Computed values

Compound & Symmetry & Case & Method & Remark & Result \\
\hline
Pt7Ni5 & P2/m & neutral platinum-site vacancy (V_{Pt}) (next to 2 Ni and 10 Pt), supercell of 24 atoms & r2SCAN & - & density of states N(E) averaged over approximately E_F ± 0.4 eV 1.006 states/eV per atom; electron spin polarization in an energy window around E_F -48.61 %; M_tot per cell 13.29 Bohr magnetons; largest local spin magnetic moment μ_spin 1.081 Bohr magnetons \\
TaW3Mo2N6 & Cm & neutral molybdenum-site vacancy (V_{Mo}) (site 1 of 2), supercell of 36 atoms & HSE12s & - & density of states N(E) averaged over approximately E_F ± 0.4 eV 0.316 states/eV per atom \\
antiperovskite Co3PdN & - & neutral antisite cobalt on the palladium sublattice (Co_{Pd}), supercell of 35 atoms & r2SCAN & - & density of states N(E) averaged over approximately E_F ± 0.4 eV 0.597 states/eV per atom; electron spin polarization in an energy window around E_F -74.67 %; M_tot per cell 40.68 Bohr magnetons; largest local spin magnetic moment μ_spin 2.008 Bohr magnetons \\
IrRhZnAl & F-43m & - & PBEsol & - & density of states N(E) averaged over approximately E_F ± 0.4 eV 0.303 states/eV per atom \\
UCo5Si3 & P4/mmm & ruthenium atom occupying a cobalt lattice site (Ru_{Co}) (14-fold site), doped with 5% ruthenium & r2SCAN & - & density of states N(E) averaged over approximately E_F ± 0.4 eV 0.579 states/eV per atom; electron spin polarization in an energy window around E_F 43.57 %; M_tot per cell 29.05 Bohr magnetons; largest local spin magnetic moment μ_spin 1.880 Bohr magnetons \\
WMo3Cu2Al10 & Cmmm & Nb substituting for Mo (next to 12 Al), 1 in 6 & HSE06 & - & density of states N(E) averaged over approximately E_F ± 0.4 eV 0.110 states/eV per atom \\
CaCu6Sb4 & P3 & neutral antisite calcium on the antimony sublattice (Ca_{Sb}) (9-fold site), supercell of 33 atoms & HSE06 & - & density of states N(E) averaged over approximately E_F ± 0.4 eV 0.287 states/eV per atom \\
LaCu3O4 & Pm-3n & - & r2SCAN+rVV10 & - & density of states N(E) averaged over approximately E_F ± 0.4 eV 0.401 states/eV per atom \\
CaYPd6 & P4/mmm & zirconium atom occupying a calcium lattice site (Zr_{Ca}), 1/4 substitution & r2SCAN+SOC & - & density of states N(E) averaged over approximately E_F ± 0.4 eV 0.634 states/eV per atom \\
Fe2Al3Si & Fd-3m & nickel atom occupying a silicon lattice site (Ni_{Si}), 1/4 substitution & PBEsol & - & density of states N(E) averaged over approximately E_F ± 0.4 eV 0.683 states/eV per atom \\
Mg2InBi & Pmmn & - & WC & doubtful & density of states N(E) averaged over approximately E_F ± 0.4 eV 0.434 states/eV per atom \\
ordered Sn0.25Ge0.75 & I-42d & indium atom occupying a tin lattice site (In_{Sn}), 1/8 substitution & HSE06 & - & density of states N(E) averaged over approximately E_F ± 0.4 eV 0.123 states/eV per atom \\